## single C atom inserted into amorphous Ti42C17N41, averaged over structural models
r2SCAN on a learned potential's geometries results
remark: an unconverged hop may be higher; one hop may have a higher saddle; exchange with the host's own atoms wasn't searched, and may be easier; a learned potential made the glass
mean jump length along the easiest percolating path: 1.0 Å